DFT results

AlN(0001) with three F for every four top Al atoms and adsorbed HCl (adsorbed as the whole molecule, 1.00 per square nanometre) was studied in rev-vdW-DF2//r²SCAN+rVV10 (remark: not checked against measurements; the slab has an unscreened polarization field; at best metastable, as a reacted form is lower in r2SCAN+rVV10; a bond of the surface opens), where its electronic adsorption energy ΔE_ads, exothermic negative equals -0.98 eV.